| crystal | space group | functional | remark | result |
|---|---|---|---|---|
| GeTh$_{2}$ | I4/mcm | r2SCAN+SOC | - | atomic volume 28 Å^3/atom |
| MoO$_{6}$W | P4/mmm | revTPSS | doubtful: the gap is so narrow that the bands may be inverted | direction-averaged hole mass m$_{h}$ (harmonic mean) 1.694 mₑ |